Computed values

Compound	Space group	Method	Theoretical electronic band gap [eV]
trigonal In₃Ga₅Sb₈	P3m1, No. 156	N12-SX	0.20